Computed values

[LDA] iron selenide FeSe, isolated sheet (remark: doubtful): density of states within about 0.2 eV of the Fermi level = 0.658 states/eV per atom
[PBE] cubic Ca₃GeAs in Pm3̄m, No. 221 (remark: without LO-TO splitting): highest zone-center phonon frequency = 304 cm-1
[HSE06] trigonal yttrium scandium gallium nitride YScGaN₃ in P3m1, No. 156, ε_[112̄0] = -1%, uniaxial: calculated band gap = 1.8 eV
[PET-OMat-S (machine-learned potential)] CsCl-type LiAg, ε_[110] = -2%, uniaxial (remark: without LO-TO splitting): highest zone-center phonon frequency = 313 cm-1
[SevenNet-l3i5 (machine-learned potential)] rhombohedral lanthanum iron aluminum oxide La₂FeAlO₆ in R3̄, No. 148, biaxial ε_∥ = -3%, (0001) plane: energy relative to the unstrained cell = 19.64 meV/atom, mean in-plane stress, positive in tension = -10.05 GPa
[PBEsol] monoclinic SnGeO₄ in C2/m, No. 12, cell parameters taken from SnSiO₄ (remark: doubtful): hole mass (harmonic mean over directions) = 2.509 m_e
[PBE] K2MgCrF6 in I4/mmm, at 10 GPa: net magnetic moment = 0.4 μB/atom
[MACE-MPA-0 (machine-learned potential)] rhombohedral indium gallium aluminum oxide In₂GaAlO₆ in R3, No. 146 (remark: without LO-TO splitting): highest zone-center phonon frequency = 628 cm-1
[PBE+D3(BJ)] monoclinic SnPtS₂Se₂ in P2/m, No. 10: formation energy = -0.5 eV/atom
[PBE] Pr3GaC in Pm-3m: density of states within about 0.2 eV of the Fermi level = 3.915 states/eV per atom, spin polarisation near the Fermi level = 83.54 %, largest spin moment on one atom = 1.853 μB
[PET-OMat-S (machine-learned potential)] orthorhombic tungsten molybdenum oxide WMoO₆ in Pmm2, No. 25, biaxial ε_∥ = +1%, (010) plane: energy relative to the unstrained cell = 3.201 meV/atom, mean in-plane stress, positive in tension = 3.529 GPa
[r2SCAN] Ti4MoAl3 in Cm, -1% biaxial strain in the (100) plane: longest distance from Ti to its first shell of neighbours = 2.993 Å, strain normal to the (100) plane = 0.989 %